Calculated properties

Task: estimate the rev-vdW-DF2 result for CH<sub>3</sub>O(ad) on a Ru(0001) slab preloaded with 1.3 C5H4Et groups per nm² (lateral cell area: 1.59 nm²).
Answer: net atoms-in-molecules (AIM) charge of the adsorbate -0.51 e, adsorbate-induced work function change -0.21 eV and largest harmonic frequency of the adsorbed species 2984 cm^-1

Task: estimate the LAK on r2SCAN geometries result for an In atom (bonded to 5 O; 3.27 Å from the defect) at interstitial H (charge -1; as H on metal; nearest metals Zn at 1.7 Å, In at 2.0 Å, Ga at 2.7 Å, In at 3.2 Å and In at 3.3 Å) in a-InGaZnO (In:Ga:Zn = 2:1:1) (remark: such values missed their lab check, which had only other elements; a learned potential made the glass; usually not the lowest form at this charge).
Answer: ¹¹⁵In nuclear quadrupole coupling constant (C_Q) -303 MHz

Q: What does r2SCAN meta-GGA give for substitutional B on the Si site with added H near the SiO<sub>2</sub>/Si(001) interface (3.7 Å on the silicon side of interface no. 1) (remark: one site in one model; shallow levels aren't counted)?
A: The stable charge state throughout the Si band gap is 0.00 e.

Q: What does transition-state theory on PBE0-D3(BJ) give for the gas-phase reaction InCl2(NHtBu) → InCl2(NH2) + Me2C=CH2 (remark: not checked against measurements)?
A: The base-10 logarithm of the high-pressure limiting rate constant (in s⁻¹) at 200 °C is -14.9, the base-10 logarithm of the high-pressure limiting rate constant (in s⁻¹) at 300 °C is -9.9 and the base-10 logarithm of the high-pressure limiting rate constant (in s⁻¹) at 400 °C is -6.4.

Q: What does DFT (PBEsol) give for the band of the antisymmetric C-H stretch of CH3 bonded to N (the lower in wavenumber of 2 such; 2 modes per cell) at the reacting site after the step O-H* + SiMe2(NMe2)2 → O-SiMe(NMe2)2* + CH4 on α-cristobalite SiO<sub>2</sub>(101) with a single-silanol density of 4.9 nm⁻² (A<sub>cell</sub> = 1.6 nm²) (remark: not checked against measurements; the product may have lower forms)?
A: The absolute IR intensity A per cell (E-field perpendicular to the surface) is 1.2 km/mol.

Task: estimate the PBEsol ΔSCF on r2SCAN+rVV10 geometries result for a C atom (in CH3; bonded to 3 H, and to Al of the surface) of reacted GaMe3 (split into C2H6Ga (on Al) and CH3 (on Al)) on pristine aluminum (111) substrate (0.91 nm⁻² coverage) (remark: not checked against measurements; other products may be lower).
Answer: C 1s core-level shift (CLS) referenced to C with 3 H and one Ga as bonded neighbors in the free TMGa molecule, corrected by adding the work function of the adsorbate-free surface -2.38 eV

Task: estimate the ωB97X-D3(BJ) result for gaseous Ni(CO)3(CNMe)⁻ (doublet, anion of: tricarbonyl(methyl isocyanide)nickel) (remark: the ion is at best metastable).
Answer: zero point energy (ZPE) 1.885 eV

Task: estimate the HSE06-D3(BJ) on r2SCAN+rVV10 geometries result for an antiparallel bilayer of HfSe2 midway between AbC AcB and AbC BaC stacking (sites lettered from the bottom, anions in capitals) (remark: not checked against measurements; sensitive to the layer spacing, which this method didn't relax).
Answer: total energy relative to the AbC AcB stacking 21.21 meV per unit cell